Formula & Symmetry & Method & Remark & Enthalpy of formation [eV atom⁻¹] \\
\hline
Pb2ScBiO6 & R-3 & WC & doubtful: it includes the strain energy of another functional's geometry & -1.6 \\
Hg5Mg2Te7 & R-3m & PET-OMat-S (machine-learned potential) & - & -0.2 \\